[r2SCAN] CsCl-type CoSi, +3.6% (111) biaxial strain: lowest optical phonon at the zone centre (negative if imaginary) = 211.1 cm⁻¹
[LDA] 1T-S2Zr (P-3m1), lattice parameters set to ZrSe2 values: lowest optical phonon at the zone centre (negative if imaginary) = 152.4 cm⁻¹
[PET-OMat-S (machine-learned potential)] F6Na2V (C2/m): lowest optical phonon at the zone centre (negative if imaginary) = -70.85 cm⁻¹
[MACE-MPA-0 (machine-learned potential)] AsCu2Mn2Sb (P4mm) (remark: not the ground state): lowest optical phonon at the zone centre (negative if imaginary) = 38.00 cm⁻¹
[r2SCAN] TaWAs2 (Pmm2), -2.4% biaxial strain in the (100) plane: lowest optical phonon at the zone centre (negative if imaginary) = 75.37 cm⁻¹
[EAM (force field)] AlTi (P-6m2), -3% (0001) biaxial strain: lowest optical phonon at the zone centre (negative if imaginary) = 106.6 cm⁻¹
[PET-OMat-S (machine-learned potential)] Fe3Mn (R-3m): lowest optical phonon at the zone centre (negative if imaginary) = 152.6 cm⁻¹
[rigid-ion Morse (force field)] GeO4Si (Cmmm), [001]–[100] shear strain: +3.38%: lowest optical phonon at the zone centre (negative if imaginary) = 186.8 cm⁻¹